Simulation summary

Within ωB97M-V//ωB97X-D3(BJ), the gas-phase dissociative electron attachment e⁻ + Mo(EtCp)(CO)(NO) → Mo(EtCp)(CO)⁻ + NO (remark: not checked against measurements; a ground state's spin is unsure) is found to have a reaction threshold energy from thermochemistry at 0 K of 2.35 eV.
Within r²SCAN+rVV10, a surface Co atom (bonded to 9 Co, and to F of the adsorbate; level with the adsorbate-free surface's top heavy atom; one of 6 alike) beside reacted ClF3 (split into Cl (on Co) and 3 × F (on Co)) on bare Co(0001) (coverage 1.19 per nm²) (remark: other products may be lower) is found to have a length of the shortest cobalt–cobalt bond of 2.40 angstrom, a Co-Co bond length (max) of 2.57 angstrom and a Co–F(ads) bond length of 2.02 angstrom.
Within HSE06, O interstitial in an amorphous In-Ga mixed oxide (In:Ga = 3:1 by moles of metal) (at a site where it rests at charge 0 as a peroxide ion, with O bonded to In at 2.16 Å, In at 2.25 Å, In at 2.45 Å, and O bonded to Ga at 2.01 Å, In at 2.10 Å, Fermi level at the conduction band minimum, against ½O2) (remark: a learned potential made the glass; not checked against measurements, and a related check on crystals missed; a single hole may be bound too weakly; one site in one model; a lower form of another sort isn't counted) is found to have a formation energy at charge -1 of 0.96 eV.
the reaction C2H4* → CH2CH* + H* on Mo(110) was studied in r²SCAN+rVV10//rev-vdW-DF2 (remark: not checked against measurements), where its reaction energy E_rxn, non-interacting separate adsorbates equals -0.52 eV.
Within PBE0-D3(BJ)//ωB97X-D3(BJ), the gas-phase dissociative ionization e⁻ + SiMe3Cl → SiMe2Cl + CH3⁺ + 2 e⁻ (remark: not checked against measurements) is found to have a reaction threshold energy from thermochemistry at 0 K of 13.80 eV.
Within ωB97M-V/SMD//B3LYP-D4, the intermediate in the aqueous cleavage of the Si-Si bond of SiH(OSiH3)(SiH3)-SiH3 (a cluster model of silicon's native oxide) by HF (3 further explicit waters, etchant at 1 mol/L, associative path; at this point: adduct) is found to have a Si-Si WBO (bond to leaving group) of 0.95, an IAO atomic charge at the Si centre of 0.75 e, a leaving-silicon IAO charge of 0.34 e and a Wiberg bond index (WBI) for the new Si-F bond of 0.41.
An In atom (bonded to 4 O and 1 H; to 5 O without the defect; 2.15 Å from the defect) at an O vacancy holding one H (charge +1; as H on metal; the missing O was bonded to 2 In and 2 Zn; nearest metals Zn at 1.9 Å, In at 2.0 Å, In at 2.2 Å, Zn at 2.4 Å and Zn at 3.0 Å) in amorphous In-Ga-Zn oxide (In:Ga:Zn = 5:1:6) was studied in r2SCAN (remark: not checked against measurements; a learned potential made the glass; without the cell's charged background, about 0.2 eV higher per unit of positive charge; with the core hole its sign may differ), where its initial-state ΔBE(In 1s) vs. the In mean in the defect-free film equals 0.78 eV and its initial-state In 1s core-level binding energy shift relative to the same atom in the defect-free structure equals 0.46 eV.
Within ωB97M-V//PBE0-D3(BJ), the gas-phase reaction BMe2(OEt) → BMe2 + OEt (remark: not checked against measurements) is found to have a bond dissociation enthalpy at 298 K of 570.3 kJ/mol, a Gibbs free energy of reaction at 298 K and 1 bar of 512 kJ/mol, a Gibbs free energy of reaction at 500 K and 1 bar of 471 kJ/mol and a Gibbs free energy of reaction at 700 K and 1 bar of 430 kJ/mol.
Within r²SCAN on r²SCAN+rVV10 geometries, a C atom (bonded to 2 O and C) of intact adsorbed acetic acid on monoclinic ZrO2(-111) hydroxylated to 4.5 bridged OH groups/nm² (coverage 0.75 per nm²) (remark: at best metastable, as a reacted form is lower; a bond of the surface opens; less sure, as electrons probably drifted into a level that the hole pulls down) is found to have a Bader charge on core-ionised C, counting the hole's positive charge of 0.47 e and an adsorbate Bader electron gain in the core-hole state (overstates charge transfer) of 0.26.
Off-center Cl on Al's site in Al2Lu (space group Fd-3m) was studied in PBEsol (remark: not checked against measurements), where its defect formation energy relative to the lowest-energy Cl site at the Al-rich limit where a native defect becomes spontaneous equals 1.50 eV, its defect formation energy relative to the lowest-energy Cl site at the Lu-rich limit where a native defect becomes spontaneous equals 0.00 eV and its defect formation energy relative to the lowest-energy Cl site, with chemical potentials halfway between their extremes equals 0.00 eV.
Within r²SCAN+rVV10, NH on S's site in free-standing monolayer 2H-MoS2 (remark: a lower bound, as the guest's own compounds aren't counted; not checked against measurements) is found to have a neutral-defect formation energy (molybdenum-rich, N from gaseous N2, H from gaseous H2) of -1.31 eV and a neutral-defect formation energy (sulfur-rich, N from gaseous N2, H from gaseous H2) of 0.08 eV.
an isolated pair of neutral K and Rh atoms (lowest electronic state found, relative to the separate atoms) was studied in scalar-relativistic ωB97M-V (remark: not checked against measurements), where its interatomic potential energy U(r) at r = 0.6 Å equals 874.7 eV, its interatomic potential energy U(r) at r = 0.7 Å equals 522.1 eV, its interatomic potential energy U(r) at r = 0.8 Å equals 305.4 eV, its interatomic potential energy U(r) at r = 0.9 Å equals 181.9 eV, its interatomic potential energy U(r) at r = 1 Å equals 111.6 eV and its interatomic potential energy U(r) at r = 1.1 Å equals 70.03 eV.